Calculated properties

## a-Si$_{3}$N$_{4}$ surface bearing 4.3 NH$_{2}$ groups and 4.3 NH groups per nm², reaction N-H* + Ru(tmm)(CO)3 → N-Ru(CO)3(tmm·H)* (Ru(tmm)(CO)3 = tricarbonyl(trimethylenemethane)ruthenium) at a full inhibitor layer of dichlorodimethylsilane (bound by SiMe2Cl2 + H* → SiC2H6Cl* + HCl; 2.6 per nm²), less one molecule per cell,, at a gas pressure of 10 Pa, in a 1.16 nm² simulation cell
transition-state theory on ωB97M-V//r2SCAN+rVV10 results
remark: not checked against measurements; from a constrained structure, not a true saddle; its edge-sharing tetrahedra may be unusually reactive; one patch of a glass that a learned potential made; the product can fall back, so it assumes a further step that takes 1 s; the slab has a lower form; the true top may be higher; with estimated vibrations
lg(r$_{net}$ / s⁻¹) per site, competing pathways excluded, T = 150 °C: -12.6
lg(r$_{net}$ / s⁻¹) per site, competing pathways excluded, T = 250 °C: -12.7
lg(r$_{net}$ / s⁻¹) per site, competing pathways excluded, T = 350 °C: -12.9

## bare Cu(111), etch step CCl4(g) → CCl3 (on 3 Cu) + Cl (on 3 Cu), where the CCl3 is held only through its Cl, with no bond from its C to the surface (CCl4 breaking its C-Cl bond), 0.88 nm² cell
r2SCAN+rVV10 results
remark: not checked against measurements
activation energy from the adsorbed state: 0.06 eV
transition-state energy relative to the separated reactants: -0.50 eV
overall activation energy, taken as the largest climb from any state to a later one: 0.06 eV

## BCl3 adsorbed on Mo(110)
detailed balance with unit sticking on r2SCAN+rVV10//rev-vdW-DF2 results
remark: the same calculation in rev-vdW-DF2 missed its lab check on binding energies
log10 k$_{des}$ (s⁻¹) at 200 °C: -8.2
log10 k$_{des}$ (s⁻¹) at 300 °C: -4.0
log10 k$_{des}$ (s⁻¹) at 400 °C: -1.0

## gaseous IrI(CO), name: carbonyliodoiridium
CCSD(T)//ωB97X-D3(BJ) results
remark: not checked against measurements; probably a little low, as the bonds to iodine come out too short
vertical photodetachment energy of the anion: 3.54 eV

## magnesium monoxide, Ga dopant on a Mg site (GaMg), charge +1, atom: Mg with 6 O at 2.08 to 2.20 Å, 4.2 Å from the defect
DFT (r2SCAN) results
net Bader charge on Mg in the ground state: 1.68 e
Δq$_{Bader}$(Mg) relative to the pristine bulk: 0.01 e

## divanadium nitride (space group P-31m), Al dopant on a vanadium site ($\mathrm{Al_{V}}$)
DFT (r2SCAN) results
remark: not checked against measurements
heat of solution of aluminum (references: bulk Al and bulk V): 1.27 eV

## the gas-phase reaction CuCp(NCMe) → CuCp + MeCN, NCMe: acetonitrile
r2SCAN-D4//PBE0-D3(BJ) results
remark: this method missed its lab check
bond dissociation energy at 298 K (as an enthalpy): 188.6 kJ/mol

## gaseous Pt(CH3)4
ωB97X-D3(BJ) results
μ: 0.42 D